{"compound": "Sr3Co2Se5Cl2", "space_group": "I4/mmm", "method": "PBE", "remark": "doubtful: it includes the strain energy of another functional's geometry", "formation energy per atom [eV atom⁻¹]": -1.18}
{"compound": "Mg₅Zn₃Se₆Te₂", "space_group": "P1", "system": "P1 atomic arrangement with 58% mixed pairs", "method": "LDA", "formation energy per atom [eV atom⁻¹]": -0.92}
{"compound": "yttrium niobate", "space_group": "P2₁", "method": "RPBE", "remark": "doubtful: it includes the strain energy of another functional's geometry", "formation energy per atom [eV atom⁻¹]": -2.91}
{"compound": "VMoSe5", "space_group": "I4mm", "method": "PBE", "formation energy per atom [eV atom⁻¹]": -0.04}
{"compound": "Zr₂Si₃C₃Sn₂", "space_group": "R3m", "method": "rev-vdW-DF2", "formation energy per atom [eV atom⁻¹]": 0.18}
{"compound": "TaMoSn₂S₈", "space_group": "Pmm2", "method": "r2SCAN", "remark": "doubtful: it includes the strain energy of another functional's geometry", "formation energy per atom [eV atom⁻¹]": -0.49}
{"compound": "Ti2Ta2NbCo5", "space_group": "P4/mmm", "method": "PBE", "remark": "doubtful: it includes the strain energy of another functional's geometry", "formation energy per atom [eV atom⁻¹]": -0.16}
{"compound": "vanadium pentasulfide", "space_group": "I4/mmm", "method": "PBE", "formation energy per atom [eV atom⁻¹]": -0.34}
{"compound": "NbZrTi₂Si₄", "space_group": "Pm", "method": "r2SCAN", "remark": "doubtful: it includes the strain energy of another functional's geometry", "formation energy per atom [eV atom⁻¹]": -0.77}
{"compound": "hafnium germanate", "space_group": "P4̄2₁m", "method": "r2SCAN", "formation energy per atom [eV atom⁻¹]": -2.79}
{"compound": "TaNb3As2P2", "space_group": "Cm", "method": "PET-OMat-S (machine-learned potential)", "formation energy per atom [eV atom⁻¹]": -0.79}
{"compound": "HfNi3", "space_group": "P63/mmc", "method": "vdW-DF-cx", "remark": "doubtful: it includes the strain energy of another functional's geometry", "formation energy per atom [eV atom⁻¹]": -0.55}
{"compound": "TiTa₃Nb₂C₃", "space_group": "Cm", "method": "PET-OMat-S (machine-learned potential)", "formation energy per atom [eV atom⁻¹]": -0.60}
{"compound": "Zn8S2Se3Te3", "space_group": "Pm", "method": "PBEsol", "formation energy per atom [eV atom⁻¹]": -0.51}
{"compound": "CoNi2B3", "space_group": "Amm2", "method": "r2SCAN", "formation energy per atom [eV atom⁻¹]": -0.26}
{"compound": "ordered GaTe₀.₅Se₀.₅", "space_group": "P6₃mc", "method": "LDA", "formation energy per atom [eV atom⁻¹]": -0.40}